Simulation summary

| crystal | symmetry | system | functional | density of states within about 0.4 eV of the Fermi level [states/eV per atom] |
|---|---|---|---|---|
| MgSc2In | Cmcm, #63 | neutral vacant Sc site, 32-site supercell | DFT-r2SCAN | 0.740 |